First-principles data

Cd-substituted GaP (F-43m, Ga-site dopant fraction 6.25%, dopant concentration 1.5×10²¹ cm⁻³) (periodic dopants in charge state q = 0, undoped lattice parameters from r2SCAN, w/o SOC) was studied in HSE06 on r²SCAN geometries (remark: not checked against measurements), where its folding-corrected band slope dE/dk at the Fermi surface relative to the undoped band's equals 0.96, its spectral weight retained by the unfolded band at EF equals 75 %, its proportion of the band's wavefunction weight on Cd sites at E = EF equals 6.0 % and its band weight on replaced host atom (undoped, at FS) equals 1.8 %.
Within r²SCAN+rVV10, Ta(NMe2)5 adsorbed on hydroxylated bixbyite In2O3(111), with 3.4 bridging OH per nm² (molecularly adsorbed at 0.56 per nm²) (remark: the gap nearly closes, so it's sensitive to the cell and method; a bond of the surface opens) is found to have a q_ads (Bader, net) of 0.12 e and a vacuum level shift upon adsorption of 0.25 eV.
Within r²SCAN+rVV10, the band of the antisymmetric Hf-Cl stretch of Cl bonded to Hf and Ti (one mode per cell) at the reacting site after the step HfCl4 → HfCl3* + Cl* on bare TiN(100) (1.2 nm² cell) (remark: the product may have lower forms) is found to have a bond length averaged over the stretching bonds of 2.380 Å and a Cartesian interatomic force constant along the bond of 11.2 eV/Å².
Within transition-state theory on r²SCAN+rVV10, the reaction Si-O + CH3OH → Si-OCH3 + H-O of one molecule with one Si-O bond in HfSiO₄ glass (one scissile bond (1.62 Å, chosen for a low TS), attacked Si center bound to 4 O, leaving-group O to 1 Si and 2 Hf at 93° and 171° to the scissile bond) (remark: not checked against measurements; a learned potential made the glass; other bonds change too; the search is unsure in glasses with a metal; the highest of 2 saddles; includes the molecule's move from another atom, where it may react more easily; the attacked bond doesn't fully break; a higher saddle may lie on the way; no tunnelling or back reaction) is found to have an intrinsic rate constant at 400 °C with the molecule in place at the bond (log10 of the value in s⁻¹) of 3.6 and an intrinsic rate constant at 900 °C with the molecule in place at the bond (log10 of the value in s⁻¹) of 7.6.
In on P's site near the interface of pseudomorphic In0.5Ga0.5As on InP(001) (5.2 Å into the InP from interface 1, at a site bonded to 4 In) was studied in HSE06 hybrid DFT (remark: one site in one model; one charge is only metastable; not converged with the cell's size; this method missed its lab check), where its (+2/+1) charge transition level above the VBM of In₀.₅Ga₀.₅As equals -0.21 eV, its trap level (+2/+1) below EC of In₀.₅Ga₀.₅As equals 0.72 eV, its (+2/+1) charge transition level above the VBM of InP equals 0.25 eV and its trap level (+2/+1) below EC of InP equals 1.07 eV.
Within r²SCAN + harmonic transition-state theory, an O vacancy near the interface of orthorhombic Hf₀.₅Zr₀.₅O₂(100) on amorphous Al₂O₃ (0.8 Å into the orthorhombic Hf0.5Zr0.5O2 from interface 1, total charge +1, reaction: H in the O vacancy → the vacancy + H on a nearby anion) (remark: one path at one site in one model; a higher saddle may be missing; the products have a lower arrangement; only H's modes are counted; no tunnelling; not checked against measurements) is found to have a hydrogen-to-deuterium isotope effect on the backward reaction rate at 125 °C of 1.2 and a hydrogen-to-deuterium isotope effect on the backward reaction rate at 400 °C of 1.2.
Within RPBE//r²SCAN+rVV10, the etch step (*O)2Si(OH)2 + HF(g) + HF(g) → (*O)SiF(OH)2 + *OH + HF(g) (HF breaking the Si-O back bond, with a second HF as the proton's relay) on amorphous SiO₂ surface with an OH density of 4.1 nm⁻² (one Si at the site coordinated before the step to O at 1.60, 1.63, 1.64 and 1.64 Å, 1.45 nm² simulation cell) (remark: r2SCAN+rVV10 missed its lab check on barriers; a higher saddle may lie on the way; one patch of a glass that a learned potential made; one site of one small amorphous model; the surface is metastable, as it has a lower form) is found to have a forward activation barrier starting from the adsorbed reactant of 1.44 eV, an energy of the transition state relative to the isolated reactants of 0.88 eV and an activation energy of the reverse reaction, measured from the adsorbed products of 1.32 eV.
Cu(CH3N(CH2)CH2CH(CH3)O) adsorbed on Al/Cu-terminated θ-CuAl2(101) was studied in rev-vdW-DF2 (remark: the surface itself rearranges), where its total net Bader charge summed over the adsorbate atoms equals -2.14 e, its ΔWF on adsorption, 1.41 nm² per adsorbate equals -0.97 eV and its highest adsorbate normal-mode frequency (harmonic approximation) equals 3030 cm⁻¹.